Relaxed structures from a DFT study of an ordered monolayer of the carboxylic acid C13H23F3O2 (R-COOH → RCOO* + H*, R = 12,12,12-trifluorododecyl, H* on a surface anion) on bare α-Al2O3(0001)

They can include metastable forms, forms that only their symmetry keeps from distorting, and reference structures, such as a clean host or a free molecule. Many lattices were held, and may come from another functional. Learned potentials proposed many of the starting structures, and made any amorphous part.

A slab (16 Al, 13 C, 3 F, 23 H and 26 O atoms), relaxed in rev-vdW-DF2 with the first 10 atoms held:
81
Lattice="2.6948 7.7793 0 -4.4914 1.5559 0 0 0 42" pbc="T T F"
Al -4.49 1.556 1
Al -0.897 4.668 1
O -1.574 0.59 1.137
O -3.192 2.625 1.137
O -0.621 3.009 1.137
O -2.472 5.258 1.137
O 0.401 5.737 1.137
O -1.519 7.677 1.137
Al -3.592 4.149 2.002
Al 0.001 7.261 2.002
Al -1.796 2.074 2.3
Al 1.797 5.187 2.303
O -0.214 1.62 3.299
O -2.187 3.668 3.305
O 0.616 4.042 3.295
O -1.118 6.29 3.305
O 1.398 6.78 3.298
O -0.286 8.714 3.299
Al -0.887 4.672 4.199
Al 2.692 7.775 4.182
Al -3.582 4.15 4.612
Al -0.011 7.252 4.643
O -1.408 0.496 5.496
O -3.38 2.517 5.518
O -0.605 3.215 5.509
O -2.303 5.147 5.523
O 0.219 5.621 5.502
O -1.522 7.901 5.524
Al -1.778 2.085 6.442
Al 1.794 5.2 6.544
Al -0.905 4.69 6.802
Al 2.632 7.759 6.77
O -2.975 1.095 7.712
O -0.412 1.509 7.672
O -2.036 3.527 7.66
O 0.603 4.264 7.71
O -1.297 6.204 7.669
O 1.538 6.681 7.687
Al 0.884 2.599 7.865
Al -0.005 7.15 8.308
H -2.939 1.605 8.623
O -3.172 1.9 10.092
O -0.165 7.443 10.086
C -0.567 8.559 10.648
H -0.521 0.905 11.808
H -2.005 7.67 11.893
C -1.197 8.415 12.012
H -2.595 3.076 12.315
C 0.067 0.39 12.589
H 0.079 3.177 12.735
H -0.455 7.939 12.681
C -3.341 2.893 13.109
H 2.063 7.936 13.411
H -2.075 5.366 13.467
C 0.576 2.671 13.586
H 0.623 5.496 13.822
H -2.797 2.403 13.942
C -2.878 5.164 14.203
H -0.225 2.481 14.329
C 1.011 4.927 14.691
H -1.641 7.617 14.831
H -2.382 4.651 15.051
H 0.838 7.619 15.21
H 0.131 4.713 15.323
C 1.99 5.8 15.476
H -4.031 2.05 15.933
C 1.357 7.079 16.027
H -2.08 6.772 16.317
H -1.49 2.04 16.424
C -0.319 0.235 16.676
H 0.573 6.814 16.76
H 0.857 2.745 17.008
C -0.935 1.522 17.227
F -1.116 4.469 17.459
H -1.594 9.034 17.492
C 0.139 2.454 17.791
H -1.669 1.274 18.014
C -0.404 3.728 18.379
H -3.777 3.514 18.59
F 0.587 4.546 18.843
F -1.258 3.502 19.427

A slab (16 Al, 13 C, 3 F, 23 H and 26 O atoms), relaxed in rev-vdW-DF2 with the first 10 atoms held:
81
Lattice="2.6948 7.7793 0 -4.4914 1.5559 0 0 0 42" pbc="T T F"
Al -4.49 1.556 1
Al -0.897 4.668 1
O -1.574 0.59 1.137
O -3.192 2.625 1.137
O -0.621 3.009 1.137
O -2.472 5.258 1.137
O 0.401 5.737 1.137
O -1.519 7.677 1.137
Al -3.592 4.149 2.002
Al 0.001 7.261 2.002
Al -1.796 2.079 2.3
Al -2.692 6.737 2.301
O -0.217 1.633 3.288
O -2.191 3.681 3.31
O 0.627 4.054 3.332
O -1.11 6.276 3.304
O 1.396 6.767 3.29
O -0.289 8.71 3.276
Al -0.005 0.01 4.153
Al -0.902 4.661 4.228
Al 0.003 7.269 4.613
Al -3.587 4.145 4.655
O 1.325 8.232 5.448
O -3.33 2.491 5.452
O -0.608 3.246 5.523
O -1.523 7.841 5.464
O -2.264 5.173 5.579
O 0.152 5.658 5.568
Al 1.71 5.207 6.346
Al -1.76 2.071 6.47
Al -1.714 9.271 6.708
Al -0.849 4.657 6.944
O -0.381 1.459 7.518
O -2.915 1.117 7.62
O 1.709 6.551 7.629
O 0.744 4.158 7.711
O -2.011 3.573 7.754
Al 0.845 2.46 8.212
O -0.902 6.237 8.224
Al 0.461 7.503 8.361
H -1.785 6.561 8.518
O 0.341 1.857 9.938
O 1.314 8.1 9.917
C -0.322 0.869 10.406
H -2.298 2.562 11.457
H -1.429 8.529 11.48
C -4.302 1.82 11.701
H 0.699 2.952 12.158
C -3.045 2.477 12.266
H -0.645 0.272 12.427
H -1.306 4.622 12.423
C -3.273 3.858 12.882
H -2.612 1.807 13.03
H -2.68 6.568 13.249
C -1.965 4.525 13.309
H -0.207 6.736 13.523
H 0.544 2.209 13.758
H -1.425 3.861 14.014
C -2.157 5.896 13.956
C -0.846 6.542 14.409
H -1.571 8.576 14.553
H -2.834 5.796 14.827
H -1.721 0.791 14.881
H -0.281 5.825 15.033
C -1.047 7.839 15.192
H -3.121 2.723 15.655
C 0.253 8.453 15.715
H -1.723 7.648 16.048
H -0.626 2.735 16.129
C -2.66 2.029 16.385
H 0.727 7.754 16.43
H -2.035 4.729 16.734
C -1.379 2.659 16.935
H -3.394 1.917 17.205
F 0.584 4.86 17.2
C -1.651 4.05 17.512
H -0.948 2.005 17.713
C -0.441 4.713 18.112
H -2.413 4.006 18.307
F -0.719 5.967 18.578
F 0.082 4.004 19.161
